Computed values

[r2SCAN] rhombohedral AlIn3As4 (#166), in the unit cell of In3AlP4 (remark: doubtful): density of states within about 0.2 eV of the Fermi level = 0.408 states/eV per atom
[r2SCAN] tetragonal Ga3InCo4La2 (#115), +1% axial strain in the [001] direction: density of states within about 0.2 eV of the Fermi level = 0.600 states/eV per atom, energy relative to the unstrained cell = 0.406 meV/atom, uniaxial stress, positive in tension = 0.829 GPa
[r²SCAN+rVV10] tetragonal OsTa4 (#87): density of states within about 0.2 eV of the Fermi level = 0.546 states/eV per atom
[rMS-RPBEl] Mn7Ga (I4/mmm): density of states within about 0.2 eV of the Fermi level = 0.810 states/eV per atom, spin polarisation near the Fermi level = 39.09 %, largest spin moment on one atom = 1.917 μB
[PBEsol] eta-Sn4Au (#68), shear strain of +4.5% between the [100] and [010] directions: density of states within about 0.2 eV of the Fermi level = 0.432 states/eV per atom, shear stress = 0.217 GPa
[r²SCAN+D3(BJ)] monoclinic V2PdTe6 (#12): density of states within about 0.2 eV of the Fermi level = 0.637 states/eV per atom
[PBEsol] C40 Al2W, under 4 GPa: density of states within about 0.2 eV of the Fermi level = 0.721 states/eV per atom
[r2SCAN] orthorhombic Ga2Pt4ZrMg (#38), (001) plane strained biaxially by +2%: density of states within about 0.2 eV of the Fermi level = 0.344 states/eV per atom, energy relative to the unstrained cell = 8.171 meV/atom, mean in-plane stress, positive in tension = 3.996 GPa
[TM] tetragonal Al5Ir2Co2Rh (#123), in the unit cell of RhCo2Ni2Al5: density of states within about 0.2 eV of the Fermi level = 0.190 states/eV per atom, spin polarisation near the Fermi level = 39.27 %, largest spin moment on one atom = 0.445 μB
[PBEsol] Nb2Cr3Fe (R-3m): density of states within about 0.2 eV of the Fermi level = 1.427 states/eV per atom, spin polarisation near the Fermi level = 13.43 %, largest spin moment on one atom = 0.917 μB
[TASK] TaCoAg (Cmcm): density of states within about 0.2 eV of the Fermi level = 0.537 states/eV per atom
[PBEsol] tetragonal Mo2B (I4/mcm), -0.5% uniaxial strain along [001]: density of states within about 0.2 eV of the Fermi level = 0.697 states/eV per atom, energy relative to the unstrained cell = 0.371 meV/atom, uniaxial stress, positive in tension = -1.832 GPa
[SCAN+rVV10] Hf2N (I41/amd), +2.4% uniaxial strain along [110]: density of states within about 0.2 eV of the Fermi level = 0.439 states/eV per atom
[SCAN] orthorhombic Ru3Mo (#25), +2% axial strain in the [010] direction: density of states within about 0.2 eV of the Fermi level = 0.883 states/eV per atom, mean Fermi velocity = 4.694 10⁵ m/s
[HSE06] tetragonal Cu8V (#139), +3% axial strain in the [001] direction (remark: not the ground state): density of states within about 0.2 eV of the Fermi level = 0.266 states/eV per atom, spin polarisation near the Fermi level = 5.77 %, largest spin moment on one atom = 2.320 μB
[HSE06] rhombohedral PbZn4Te5 (#166): density of states within about 0.2 eV of the Fermi level = 0.178 states/eV per atom
[r²SCAN+rVV10] trigonal Ta2MoSe3Te3 (#156): density of states within about 0.2 eV of the Fermi level = 0.530 states/eV per atom
[vdW-DF3-opt2] orthorhombic RuGe (#62): density of states within about 0.2 eV of the Fermi level = 0.839 states/eV per atom
[HSE06] tetragonal AgNiTi4 (#123), (110) plane strained biaxially by -2%: density of states within about 0.2 eV of the Fermi level = 0.471 states/eV per atom, energy relative to the unstrained cell = 7.324 meV/atom, mean in-plane stress, positive in tension = -3.921 GPa
[PBEsol] TaV7 (I4/mmm), at 4 GPa: density of states within about 0.2 eV of the Fermi level = 1.660 states/eV per atom
[PBEsol] D022-Ni3Ti: density of states within about 0.2 eV of the Fermi level = 0.792 states/eV per atom, mean Fermi velocity = 2.173 10⁵ m/s
[r2SCAN] LaAuZn2Si (Imm2), +2.4% uniaxial strain along [100], other dimensions held: density of states within about 0.2 eV of the Fermi level = 0.345 states/eV per atom, energy relative to the unstrained cell = 5.055 meV/atom, uniaxial stress, positive in tension = 3.536 GPa
[r2SCAN] monoclinic SiS3 (#11), under 1.5 GPa: density of states within about 0.2 eV of the Fermi level = 0.229 states/eV per atom
[TASK] hexagonal NiBaS3 (#194): density of states within about 0.2 eV of the Fermi level = 0.167 states/eV per atom
[LAK] hexagonal PbHgLa (#186): density of states within about 0.2 eV of the Fermi level = 0.598 states/eV per atom
[MS1] tetragonal V3Nb (#129): density of states within about 0.2 eV of the Fermi level = 1.502 states/eV per atom
[mBEEF] orthorhombic SnInAl2Cu2Sc2 (#65), (100) plane strained biaxially by +2.25%: density of states within about 0.2 eV of the Fermi level = 0.424 states/eV per atom
[MVS] Zn2SnTe3 (P-3m1): density of states within about 0.2 eV of the Fermi level = 0.146 states/eV per atom
[r2SCAN] gamma-MoC (P-6m2): density of states within about 0.2 eV of the Fermi level = 0.197 states/eV per atom, mean Fermi velocity = 5.815 10⁵ m/s, shear modulus (Hill average) = 249.5 GPa, Young's modulus (Hill average) = 609.0 GPa, elastic constant C11 = 639.8 GPa, elastic constant C12 = 226.2 GPa
[PBEsol+SOC] Fe2NiZnC (P4/mmm): density of states within about 0.2 eV of the Fermi level = 0.807 states/eV per atom, largest spin moment on one atom = 1.354 μB, largest orbital moment on one atom, in size = 0.019 μB
[r2SCAN] trigonal GaNi4Zr2Sb (#164), +2% axial strain in the [1-100] direction: density of states within about 0.2 eV of the Fermi level = 0.515 states/eV per atom, energy relative to the unstrained cell = 3.596 meV/atom, uniaxial stress, positive in tension = 3.747 GPa
[PBEsol] tetragonal Ga2In4PtLa (#123), +3% biaxial (001) strain at constant perpendicular cell length: density of states within about 0.2 eV of the Fermi level = 0.339 states/eV per atom, energy relative to the unstrained cell = 19.69 meV/atom, mean in-plane stress, positive in tension = 4.429 GPa